Computed values

We ran r2SCAN-D4/SMD//B3LYP-D4 on the aqueous cleavage of the Si-N bond of SiF3-NHSi(CH3)3 (a cluster model of SiCN) by H3PO4 (3 further explicit waters, etchant at 1 mol/L, associative path) (remark: this method missed its lab check) and found that its ΔG_IM4 relative to the sum of the isolated reactants (adduct, T = 25 °C) is -39.5 kJ mol⁻¹ and its G(product complex) − G(separated reactants) at 25 °C is -68.3 kJ mol⁻¹.
When the aqueous cleavage of the Si-O bond of SiF3-OSi(OH)3 (a cluster model of SiO2) by F⁻ (6 further explicit waters, etchant at 1 mol/L, associative path) is calculated with LC-ωPBE-D3(BJ)/SMD//B3LYP-D4 (remark: this method missed its lab check), the ΔG_IM4 relative to the sum of the isolated reactants (adduct, T = 25 °C) is -27.0 kJ mol⁻¹, the Gibbs free energy at 25 °C of the fifth transition structure (breaking Si–O bond) referenced to the infinitely separated reactants is -15.1 kJ mol⁻¹ and the G(product complex) − G(separated reactants) at 25 °C is -32.9 kJ mol⁻¹.